[ωB97M-V//ωB97X-D3(BJ)] gas-phase unimolecular decomposition of the InH2(AsH3) cation to the InH2 cation and neutral AsH3 (remark: not checked against measurements): energy of dissociation at 0 K = 1.03 eV
[r2SCAN + T-matrix and Boltzmann transport] ZnO (zinc monoxide), As incorporated on the Zn sublattice (As_Zn), defect charge +1, conc. 1E20 cm-3, w/o free-carrier scattering, directional avg. (remark: this method missed its lab check on dopants that give free carriers): lattice thermal conductivity κ_L at 300 K in the mass-only approximation for defect scattering = 47.7 W/(m·K)
[DFT-r2SCAN] 4H polytype of SiC (P6₃mc) with phosphorus substituted for 2.08% of its silicon atoms (1.0×10²¹ dopants per cm³), periodic neutral impurity centers of 3m symmetry, pseudo-cubic site with a first shell of 4 C, pristine r2SCAN lattice vectors, non-SOC calculation (remark: the same calculation in HSE06 missed its lab check; another form is close in energy, and other methods may prefer it): Fermi level position above the VBM = 2.922 eV, electron Drude effective mass = 0.442 m₀, bare free-carrier plasmon energy = 1.77 eV
[rev-vdW-DF2//r2SCAN+rVV10] TiCl4 adsorbed on a freestanding graphene sheet, associative (non-dissociative) adsorption at 0.77 nm⁻² (remark: not checked against measurements): electronic adsorption energy ΔE_ads, exothermic negative = -0.39 eV